{"formula": "ZrNbCN", "sg": "No. 123", "case": "+3.6% biaxial (001) strain at constant perpendicular cell length", "xc": "DFT (PBEsol)", "density of states within about 0.2 eV of the Fermi level [states/eV per atom]": 0.384, "mean Fermi velocity [10⁵ m/s]": 7.536, "energy relative to the unstrained cell [meV/atom]": 63.91, "mean in-plane stress, positive in tension [GPa]": 22.67}
{"formula": "VTaO4", "sg": "No. 65", "case": "under uniaxial strain of -1.2% in the [001] direction", "xc": "DFT (PBE)", "remark": "doubtful: the average over energy may be far from the value at the Fermi level itself, and can even change the other way", "density of states within about 0.2 eV of the Fermi level [states/eV per atom]": 0.476}
{"formula": "Co3Pd3Sb2", "sg": "No. 99", "case": "in the unit cell of Co3Ni3Sb2", "xc": "DFT (PBEsol)", "density of states within about 0.2 eV of the Fermi level [states/eV per atom]": 0.568, "spin polarisation near the Fermi level [%]": -18.13, "largest spin moment on one atom [μB]": 0.730}
{"formula": "VAlO3", "sg": "No. 155", "case": "+3% strain along the [11-20] axis, no transverse cell relaxation", "xc": "revPBE", "density of states within about 0.2 eV of the Fermi level [states/eV per atom]": 0.505, "spin polarisation near the Fermi level [%]": 100, "largest spin moment on one atom [μB]": 1.835}
{"formula": "W3GeSi5", "sg": "Cm", "case": "+4.5% shear strain between [001] and [010]", "xc": "DFT (PBE)", "remark": "doubtful", "density of states within about 0.2 eV of the Fermi level [states/eV per atom]": 0.121}
{"formula": "niggliite (PtSn)", "case": "under uniaxial strain of -1% in the [11-20] direction", "xc": "optB88-vdW", "density of states within about 0.2 eV of the Fermi level [states/eV per atom]": 0.411, "mean Fermi velocity [10⁵ m/s]": 8.919, "energy relative to the unstrained cell [meV/atom]": 0.603, "uniaxial stress, positive in tension [GPa]": -0.919}
{"formula": "PbCr2GeO6", "sg": "No. 99", "case": "in the unit cell of PbTi2GeO6", "xc": "LAK", "density of states within about 0.2 eV of the Fermi level [states/eV per atom]": 0.403, "spin polarisation near the Fermi level [%]": 100, "largest spin moment on one atom [μB]": 2.353}
{"formula": "Nd2Li3Ag", "sg": "No. 166", "xc": "DFT (PBEsol)", "density of states within about 0.2 eV of the Fermi level [states/eV per atom]": 2.737, "spin polarisation near the Fermi level [%]": 73.09, "largest spin moment on one atom [μB]": 3.388}